First-principles data

At the HSE06 level, a Sn–Pt defect pair (SnSi–PtSi) in diamond cubic Si (space group Fd-3m) (spin-polarized, total moment 0 μB at charge state +2 and 1 μB at charge state +1) (remark: such values missed their lab check) shows a luminescence band width at 0 K for capture of an electron by the defect with charge +2 of 0.10 eV.
At the r²SCAN+rVV10 level, Fe_W + H adatom pair in a suspended 2H-WSe<sub>2</sub> monolayer (remark: the same atoms are lower as another defect; not checked against measurements) shows a binding energy for neutral defects (positive if bound) of 1.62 eV.
At the HSE06 level, a substitutional nitrogen impurity (N_O) in amorphous In-Ga-Zn-O of composition In:Ga:Zn = 2:2:1 (parent site O, CN = 3: Ga (1.89 Å), In (2.08 Å), In (2.09 Å)) (remark: a learned potential made the glass; not checked against measurements, and a related check on crystals missed; a single hole may be bound too weakly; one site in one model) shows an effective U parameter (correlation energy) of -1.14 eV.
According to r²SCAN+rVV10, the etch step (*O)2Si(OH)2 + H2O(g) → (*O)Si(OH)3 + *OH (H2O breaking the Si-O back bond; once the site has reacted with 1 H2O) on α-cristobalite SiO<sub>2</sub>(101) at a single-silanol coverage of 4.9 groups/nm² (1.63 nm² slab model) has a bond length d_Si–O in the product for the bond formed in the reaction of 1.62 Å and a bond length d_O–H in the product for the bond formed in the reaction of 0.96 Å.
According to r2SCAN, a N interstitial (N<sub>i</sub>) in monoclinic HfO<sub>2</sub> (charge +2, C1 symmetry, local vibrational mode: the 2nd highest of 2, an asymmetric O-N-O stretch) has a mode kinetic energy fraction on the defect N of 0.61, a normalized kinetic energy distribution (KED) weight in the mode for a neighboring O atom 1.38 Å away from the defect's N of 0.19 and a normalized kinetic energy distribution (KED) weight in the mode for a neighboring O atom 1.36 Å away from the defect's N of 0.13.
According to PBE0-D3(BJ), the gas-phase reaction SiMe3(NEt2) → SiHMe3 + EtN=CHMe (remark: not checked against measurements) has a ΔH‡ (298 K), one step of 326.8 kJ/mol and a Δ‡S (one step, 298 K, 1 bar) of -12 J/(mol K).
According to LDA, m-ZrO<sub>2</sub> (space group P21/c) with substitutional Al at 3.12% and Ga at 3.12% of cation sites plus charge-compensating vacancies at 1.56% of O sites (fully relaxed, single Zr<sub>30</sub>AlGaO<sub>63</sub> SQS) (remark: not checked against measurements) has a calculated band-gap energy (counting any defect levels) of 3.53 eV.
At the r²SCAN ΔSCF on r²SCAN+rVV10 geometries level, a surface Co atom (bonded to 9 Co, and to Si and Cl of the adsorbate; 0.2 Å above the adsorbate-free surface's top heavy atom) beside reacted Si(nPr)Cl3 (split into C3H7ClSi (on Co) and 2 × Cl (on Co)) on bare Co(0001) (coverage 1.19 per nm²) (remark: its lab check passed, but had no case like this; its calibration, in a metal, may not carry over; other products may be lower; about the mean of a spin-split line) shows a binding energy of the Co 2p3/2 photoemission line (zero at the Fermi level, calibrated using one measured line) of 778.25 eV.
At the PBE0-D4//rev-vdW-DF2 level, the sublimation Mg2(thd)2(dmamp)2(s) → Mg2(thd)2(dmamp)2(g) (molecular crystal in the P-1 structure, primitive cell of 1 formula unit) (remark: the same calculation in rev-vdW-DF2 missed its lab check on differences between like compounds) shows a static sublimation energy without vibrational contributions of 139.8 kJ/mol, a Δ<sub>sub</sub>H at 298 K (approximated by static Δ<sub>sub</sub>E − 2RT) of 134.8 kJ/mol and a D4 term of the sublimation energy excluding zero-point and thermal effects of 174.9 kJ/mol.
According to HSE06 on r²SCAN+rVV10 geometries, a substrate-free ultrathin film of anatase-type TiO<sub>2</sub> (parent space group I41/amd, (001) orientation, 3 cation layers) (zero adsorbate coverage) (remark: not checked against measurements) has a surface energy γ (mean of both faces) of 1.09 J/m² and an unsigned vacuum potential jump ΔV<sub>vac</sub> between opposite faces of 0.00 eV.
At the r²SCAN-D4/SMD//B3LYP-D4 with no outer waters level, the aqueous conversion of [Mn(O2)(H2O)4]⁺ (distorted octahedral, quintet, ligand bound by 2 O) to [Mn(O2)(H2O)5]⁺ (pentagonal bipyramidal, quintet, ligand bound by 2 O) (balanced by liquid water; ligand, in any protonation state: peroxide) (remark: not checked against measurements; spin-contaminated) shows a ΔG° at 25 °C of 20.8 kJ/mol.
According to ωB97X-D3(BJ), gaseous P(O)H⁺ (doublet, cation of: hydridooxophosphorus) has a d(P–O) of 1.455 Å, a d(P–H) of 1.470 Å and a H–P–O angle of 107 °.